First-principles data

Crystal & Symmetry & System & Theory & Result \\
\hline
CaSn2Sb & P4/mmm, tetragonal & neutral antimony-on-tin antisite, 32-atom supercell & PBEsol & density of states within about 0.4 eV of the Fermi level 0.498 states/eV per atom \\
V2MoMn & Pmma & - & r²SCAN & density of states within about 0.4 eV of the Fermi level 0.580 states/eV per atom; shear modulus (Hill average) 102.3 GPa; Young's modulus (Hill average) 269.2 GPa; Poisson's ratio (Hill average) 0.316; longitudinal speed of sound in a polycrystal 6.865 km/s; transverse speed of sound in a polycrystal 3.562 km/s \\